| crystal | space group | system | functional | volume [Å³/atom] |
|---|---|---|---|---|
| C2 Ga2 Mn1 V3 | P-3m1 | P-3m1 order with 0% unlike pairs | PET-OMat-S (machine-learned potential) | 12 |
| KLiWO4 | I-4 | - | DFT-r2SCAN | 19 |